Task: estimate the PBEsol result for Nb7B6S (P-1) (close pair) (remark: doubtful).
Answer: pair binding energy (negative = bound) 0.209 eV

Task: estimate the PET-OMat-S (machine-learned potential) result for TaMo11Ir4 (P1) (two solute atoms far from each other).
Answer: pair binding energy (negative = bound) -0.012 eV